DFT results

the reaction ZrBr4* + AlI3* → AlBrI3* + ZrBr3* on Al-terminated D023-ZrAl3(110); optB88-vdW//rev-vdW-DF2 (remark: the same calculation in rev-vdW-DF2 missed its lab check; further bonds break past the saddle); E_TS − E_IS, with the reactants adsorbed separately as the initial state 1.41 eV